Computed values

wurtzite GaN in P63mc, Hg on Ga's site, charge -1
functional: DFT (PBEsol)
remark: from a small supercell, whose images affect the defect strongly
smallest eigenvalue of the on-site force-constant matrix of Hg: 9.5 eV/Å²
on-site force constant of Hg along the intermediate principal axis: 9.5 eV/Å²
Hg self-force constant along the stiffest principal axis: 11.0 eV/Å²